Crystal, Symmetry, Theory, Remark, Softest optical mode frequency at q = 0 (negative if unstable) [cm⁻¹]
cesium lanthanum aluminum germanide CsLaAl2Ge2, Pmm2, SevenNet-0 (machine-learned potential), -, 15.55
Ba3Ti2SnO9, Pmm2, rigid-ion Morse (force field), doubtful, 95.92